Computed values

HSE06 on r²SCAN geometries predicts that an O atom (bonded to 1 In, 2 Ga and 1 Zn at 1.85 to 2.28 Å) in low-density non-crystalline InGaZnO4 (mass density 5.53 g/cm³) (pristine, quenched model 3) (remark: such values missed their lab check; a learned potential made the glass) has a ¹⁷O quadrupole coupling constant (C_Q) of -2.26 MHz.